Calculations on Bi dissolved in Ni3Si (trinickel silicide) [Pm-3m, #221] (Δμi ≤ 0 and vacancy E_f ≥ 0 as the only bounds on the rich limits, no limits from other compounds) with optB86b-vdW on r²SCAN geometries (remark: the same calculation in r2SCAN missed its lab check; this route is in doubt) yield an equilibrium activation energy for diffusion by the Ni vacancy mechanism, relative to its most stable site (Ni-rich limit) of 4.69 eV and an activation energy for Ni-vacancy-mediated diffusion at equilibrium under Si-rich conditions, referenced to the most stable site of 1.68 eV. With PBEsol on r²SCAN geometries, we obtain for Zn dissolved in Ni2Si (dinickel silicide) [Pnma, #62] (Δμi ≤ 0 and vacancy E_f ≥ 0 as the only bounds on the rich limits, no limits from other compounds) (remark: the same calculation in r2SCAN missed its lab check) an equilibrium activation energy for diffusion by the Ni vacancy mechanism, relative to its most stable site (Ni-rich limit) of 4.51 eV and an activation energy for Ni-vacancy-mediated diffusion at equilibrium under Si-rich conditions, referenced to the most stable site of 1.45 eV. Calculations on K dissolved in NiAl (nickel monoaluminide) [Pm-3m, #221] (Δμi ≤ 0 and vacancy E_f ≥ 0 as the only bounds on the rich limits, no limits from other compounds) with r2SCAN (remark: this method missed its lab check; may not be converged with the cell's size; this route is in doubt) yield an equilibrium activation energy for diffusion by the Ni vacancy mechanism, relative to its most stable site (Ni-rich limit) of 5.63 eV and an activation energy for Ni-vacancy-mediated diffusion at equilibrium under Al-rich conditions, referenced to the most stable site of 2.59 eV. With optB86b-vdW on r²SCAN geometries, we obtain for Sn dissolved in Al3Ni2 [P-3m1, #164] (Δμi ≤ 0 and vacancy E_f ≥ 0 as the only bounds on the rich limits, no limits from other compounds) (remark: the same calculation in r2SCAN missed its lab check; this route is in doubt) an equilibrium activation energy for diffusion by the Ni vacancy mechanism, relative to its most stable site (Ni-rich limit) of 6.61 eV, an activation energy for Al-vacancy-mediated diffusion at equilibrium under Ni-rich conditions, referenced to the most stable site of 2.45 eV, an activation energy for Ni-vacancy-mediated diffusion at equilibrium under Al-rich conditions, referenced to the most stable site of 2.49 eV and an equilibrium activation energy for diffusion by the Al vacancy mechanism, relative to its most stable site (Al-rich limit) of 3.48 eV.